[r2SCAN+rVV10] Ni2TiTe3 (P21/m): density ρ = 6.73 g/cm^3, cohesive energy of the solid = 4.18 eV per atom, total DOS at the Fermi energy = 0.28 per eV per atom